First-principles data

Compound & Symmetry & Method & α²F-weighted log-average phonon energy from r2SCAN [meV] & Defect-free London length λ$_L$ with the r2SCAN functional [nm] & r2SCAN superconducting coherence length in the clean limit [nm] & r2SCAN superconducting gap anisotropy on the Fermi surface [%] & r2SCAN-calculated λ × mean-squared phonon energy [meV²] \\
\hline
Zr2Mo2SiC3 & P63/mmc & DFT-r2SCAN & 16.6 & 101 & 9 & 22 & 941 \\
In$_6$Se$_3$S$_4$ & R3, No. 146 & DFT-r2SCAN & 12.6 & 74 & 71 & 24 & 191 \\